DFT results

formula	case	theory	remark	result
interstitial Cl in amorphous In-Zn oxide (In:Zn = 5:1)	at a site where it rests at charge -1 as a chloride ion, with Cl bonded to In at 2.56 Å, In at 2.76 Å, In at 2.94 Å, Fermi level at the conduction band minimum, against ½Cl2	HISS	a learned potential made the glass; not checked against measurements; one site in one model	energy of formation for charge state -1 -1.10 eV
amorphous Si3N4 with 4.3 NH2 and 4.3 NH per nm²	reaction NH2* + ethanedithiol → C2H5S2* + NH3 (ethanedithiol = 1,2-ethanedithiol), 1.16 nm² cell	optB88-vdW//r2SCAN+rVV10	r2SCAN+rVV10 missed its lab check on barriers; a higher saddle may lie on the way; its edge-sharing tetrahedra may be unusually reactive; one patch of a glass that a learned potential made; the saddle covers only part of the step; the slab has a lower form	activation barrier relative to the adsorbed state 0.91 eV; E<sub>TS</sub> relative to the separated reactants 0.02 eV
SiOCH, modeled as methylated amorphous SiO<sub>2</sub> with 2.8 Si-CH<sub>3</sub> and 1.4 OH per nm²	reaction C4H12NSi* + NH3 → C4H14N2Si + H* at a full inhibitor layer of bis(dimethylamino)dimethylsilane (bound by SiMe2(NMe2)2 + H* → SiC4H12N* + C2H7N; 0.7 per nm²), 1.45 nm² cell, gas at 10 Pa	transition-state theory on rev-vdW-DF2//r2SCAN+rVV10	r2SCAN+rVV10 missed its lab check on layers' densities and losses; one patch of a glass that a learned potential made; the slab may have a lower form	base-10 logarithm of the per-site net rate in s⁻¹ at 150 °C, assuming no competing reactions -13.7; base-10 logarithm of the per-site net rate in s⁻¹ at 250 °C, assuming no competing reactions -11.1; base-10 logarithm of the per-site net rate in s⁻¹ at 350 °C, assuming no competing reactions -9.3; base-10 logarithm of the per-site net rate in s⁻¹ at 450 °C, assuming no competing reactions -8.0
bond scission of adsorbed CH<sub>3</sub>N(CH<sub>2</sub>)CHCN(CH<sub>3</sub>)CH<sub>3</sub> that gives CH<sub>3</sub>N(CH)CHCN(CH<sub>3</sub>)CH<sub>3</sub>* and H* on cobalt (0001)	-	optB88-vdW//rev-vdW-DF2	the same calculation in rev-vdW-DF2 missed its lab check	energy barrier for the surface reaction from the adsorbed initial state 0.58 eV